Simulation summary

Compound	Space group	Functional	Surface energy γ [J m-2]
(102)-oriented Hg2CuBSe4 surface	I-42m	DFT (r2SCAN)	0.17